| formula | functional | remark | log10(k_1/s⁻¹), forward step, T = 200 °C | log10(k_1/s⁻¹), forward step, T = 300 °C | log10(k_1/s⁻¹), forward step, T = 400 °C | log10 of the reverse rate constant in s⁻¹ at 300 °C, per site at unit coverages | log₁₀ of the surface reaction probability per collision from the gas phase at 300 °C |
|---|---|---|---|---|---|---|---|
| the reaction CH3OH* → CH3O* + H* on Mo/Si-terminated tetragonal MoSi2(110) | harmonic transition-state theory on rev-vdW-DF2 | this method missed its lab check on barriers | 4.7 | 6.1 | 7.1 | 1.2 | -2.9 |